Formula, System, Method, Remark, Result
amorphous InGaZnO4 quenched at 3 K/ps, "Zn atom (bonded to 4 O; 3.98 Å from the defect) at interstitial H (charge -1; as a hydroxyl; nearest metals Ga at 2.4 Å, Ga at 2.5 Å, Zn at 2.5 Å, Ga at 2.8 Å and In at 2.8 Å)", r2SCAN, "such values missed their lab check; a learned potential made the glass; the structure isn't a minimum in HSE06; metals trap two of the electrons, and in HSE06 such forms are almost never as stable as charge +1; includes a lasting rearrangement of the glass", ⁶⁷Zn NMR quadrupolar coupling parameter C_Q -26.8 MHz; electric-field-gradient (EFG) asymmetry η 0.80
OH-terminated α-cristobalite SiO2(101) bearing 4.9 single Si–OH groups per square nanometer, "adsorbed product of the step O-SiH2(NEt2)* + N2O → O-SiH(NEt2)(OH)* + N2 (earlier: SiH2(NEt2)2 binds at O-H and loses NEt2 as HNEt2), surface coverage 0.61 nm⁻²", r2SCAN on r2SCAN+rVV10 geometries, the product may have lower forms, E_vac(with adsorbate) − E_vac(without adsorbate) -0.33 eV